DFT results

We ran PET-OMat-S (machine-learned potential) on Zr2VIn3 (R-3m) and found that its c<sub>44</sub> is 63.65 GPa, its VRH Poisson's ratio is 0.245, its longitudinal wave speed c<sub>L</sub> in a polycrystal is 4.497 km s⁻¹, its transverse sound velocity v<sub>t</sub> of the polycrystalline aggregate is 2.614 km s⁻¹ and its Θ<sub>D</sub> (elastic) is 311.7 K. When HfZrSi2O8 (I-4) (-1.2% biaxial strain in the (001) plane) is calculated with r²SCAN, the a-axis length is 4.672 Å, the c-axis lattice parameter is 10.62 Å, the crystallographic density D<sub>x</sub> is 6.503 g/cm^3, the mean nearest-neighbour distance is 1.721 Å, the minimum distance from Zr to its nearest neighbors is 2.123 Å and the distance from zirconium to the furthest atom in its first coordination sphere is 2.280 Å. When SnBi<sub>2</sub>Se<sub>2</sub>Te<sub>2</sub> (No. 160) is calculated with rVV10, the a-axis length is 4.383 Å, the c-axis lattice parameter is 41.16 Å, the crystallographic density D<sub>x</sub> is 6.909 g/cm^3, the mean nearest-neighbour distance is 3.010 Å, the minimum distance from Bi to its nearest neighbors is 2.930 Å and the distance from bismuth to the furthest atom in its first coordination sphere is 3.259 Å. When Au2AgCuIn2 (P-4m2) is calculated with r2SCAN-L, the calculated bandgap energy is 0.0 eV. We ran PBEsol on InGa<sub>6</sub>P<sub>7</sub> (No. 160) (remark: doubtful) and found that its average ε<sub>∞</sub> is 10.82, its average lattice thermal conductivity at 300 K is 41.51 W/m-K, its basal-plane (⊥ c) lattice thermal conductivity at T = 300 K is 48.52 W/m-K, its lattice thermal conductivity κ<sub>L</sub> along c at 300 K is 27.48 W/m-K, its lattice thermal conductivity (κ<sub>xx</sub> + κ<sub>yy</sub> + κ<sub>zz</sub>)/3 at 300 K with one isotope per element is 44.29 W/m-K and its static refractive index n(0) averaged over directions is 3.289. We ran CHGNet 0.3.0+D3(BJ) (machine-learned potential) on SiH3I (Pmn21) (at 3 GPa) (remark: without LO-TO splitting) and found that its maximum zone-center phonon frequency (no LO-TO splitting) is 2498 cm-1. When CaRhGe<sub>3</sub> (No. 107) is calculated with r²SCAN, the ρλ figure of merit for c-axis transport is 13.65 10⁻¹⁶ Ω m². We ran MACE-MPA-0 (machine-learned potential) on hexagonal-diamond Ge (+2% uniaxial strain along [1-100]) and found that its lowest optical phonon frequency at Γ (imaginary shown as negative) is 75.79 cm-1. When Ta3RuN4 (P-3m1) is calculated with PBEsol, the bulk elastic modulus is 347 GPa. We ran r²SCAN on Lu<sub>2</sub>RuP (No. 38) and found that its formation energy is -1.0 eV per atom. We ran rVV10 on Hf<sub>3</sub>PtSe<sub>8</sub> (No. 164) (-0.8% biaxial strain in the (0001) plane) and found that its lowest optical phonon frequency at Γ (imaginary shown as negative) is 15.71 cm-1. When TaNb<sub>3</sub>B<sub>4</sub> (No. 8) is calculated with HISS, the calculated bandgap energy is 0.0 eV. When L10 ZnPt is calculated with MACE-MPA-0 (machine-learned potential), the ω<sub>max</sub>(Γ) of the simulation cell is 175.8 cm-1. We ran SOGGA on In2GeTe (I-42d) and found that its formation energy is -0.1 eV per atom. When LiSrZrAu (No. 216) is calculated with WC+SOC, the average DOS within approximately ±0.2 eV of the Fermi level is 1.065 states/eV per atom and the mean Fermi speed is 1.798 10⁵ m/s. When Ti<sub>4</sub>Al<sub>3</sub> (No. 191) (+1.5% shear strain between [1-100] and [0001]) is calculated with MACE-MPA-0 (machine-learned potential) (remark: without LO-TO splitting), the maximum zone-center phonon frequency (no LO-TO splitting) is 414 cm-1. When In<sub>2</sub>GaF<sub>5</sub> (No. 107) (+2% uniaxial strain along [110], other dimensions held) is calculated with GW (G0W0@r2SCAN), the calculated bandgap energy is 5.0 eV. We ran HSE06 on YCd<sub>5</sub> (No. 216) and found that its calculated bandgap energy is 0.0 eV. When TiNb2V (F-43m) is calculated with PBEsol, the atomic volume is 16 Å³/atom. When Sn3Ge6Si (R3m) is calculated with PET-OMat-S (machine-learned potential), the formation energy is 0.1 eV per atom. When Li<sub>6</sub>Br<sub>2</sub>ICl<sub>3</sub> (No. 1) is calculated with PET-OMat-S+D3(BJ) (machine-learned potential), the transverse sound velocity v<sub>t</sub> of the polycrystalline aggregate is 1.604 km s⁻¹ and the Θ<sub>D</sub> (elastic) is 190.3 K. We ran PET-OMat-S (machine-learned potential) on Pb<sub>2</sub>GeSn (No. 156) (-1.6% biaxial strain in the (0001) plane) and found that its atomic volume is 36 Å³/atom. When CaMg<sub>2</sub>Sb<sub>2</sub> (No. 164) is calculated with HSE06, the calculated minimum direct band gap is 2.052 eV. We ran PBEsol on La<sub>6</sub>Al<sub>2</sub>O (No. 225) (remark: without LO-TO splitting) and found that its maximum zone-center phonon frequency (no LO-TO splitting) is 277 cm-1. When TaWRu<sub>4</sub>Rh<sub>2</sub> (No. 12) is calculated with PBEsol, the bulk elastic modulus is 319 GPa. We ran r²SCAN on Cd<sub>2</sub>HgZnSe<sub>2</sub>S<sub>2</sub> (No. 25) and found that its formation energy is -0.7 eV per atom. We ran r2SCAN+rVV10 on WO<sub>2</sub>Cl<sub>2</sub> (No. 26) (-2% biaxial strain in the (100) plane) and found that its atomic volume is 23 Å³/atom. When Au<sub>2</sub>Al<sub>2</sub>SeS<sub>3</sub> (No. 8) is calculated with SCAN, the calculated bandgap energy is 2.3 eV. When BaPtZn (No. 194) (+2% uniaxial strain along [11-20], other dimensions held) is calculated with HSE06 (remark: without LO-TO splitting), the maximum zone-center phonon frequency (no LO-TO splitting) is 154 cm-1. We ran r²SCAN on HfNb<sub>3</sub>CN<sub>3</sub> (No. 221) and found that its crystallographic density D<sub>x</sub> is 9.609 g/cm^3, its mean nearest-neighbour distance is 2.227 Å, its a-axis length is 4.454 Å and its Nb-site bond length averaged over the 6 nearest neighbours is 2.227 Å. We ran r²SCAN on BaSrMgAs2 (Cm) and found that its atomic volume is 31 Å³/atom. When HfZrNbTe<sub>6</sub> (No. 156) (-1.6% biaxial strain in the (0001) plane) is calculated with LDA, the average DOS within approximately ±0.2 eV of the Fermi level is 0.492 states/eV per atom.